Computed values

1. hexagonal Ti2Cd (P6_3/mmc): HSE06 B_0 103 GPa
2. orthorhombic ZrTiMo2Si2 (Pmn2_1): r2SCAN B_0 190 GPa
3. orthorhombic CdHgSSe (Ima2): PET-OMat-S (machine-learned potential) B_0 47 GPa
4. B19 MoIr (Pmma): PBEsol B_0 340 GPa
5. CdZn3S2Te2 (R3m): SevenNet-0 (machine-learned potential) B_0 45 GPa
6. W2RuPt (P4/mmm), on the lattice of W2RuNi: PBEsol B_0 460 GPa
7. cubic CrCd3 (Pm-3m): r2SCAN (remark: not the ground state) B_0 68 GPa
8. monoclinic PbSn2ZnTe4 (P2/m): PET-OMat-S (machine-learned potential) B_0 39 GPa
9. trigonal HfTiFe4 (P-3m1): r2SCAN (remark: doubtful) B_0 149 GPa
10. tetragonal MnNi2Al3 (P4/mmm): r2SCAN B_0 127 GPa
11. Bi6Se4S2Te3 (P-1): PET-MAD-S 1.6+D3(BJ) (machine-learned potential) B_0 34 GPa
12. tetragonal BaSrPb (P4/nmm): PBEsol B_0 22 GPa
13. Ni3AuSn2 (P6/mmm): PET-OMat-S (machine-learned potential) B_0 123 GPa
14. trigonal Ta2NbSiC4 (P3m1): PET-OMAD-S (machine-learned potential) B_0 210 GPa
15. orthorhombic AlGa3N4 (Pmm2): PET-OMat-S (machine-learned potential) B_0 173 GPa
16. GdPdSn (P-62m): PBEsol B_0 102 GPa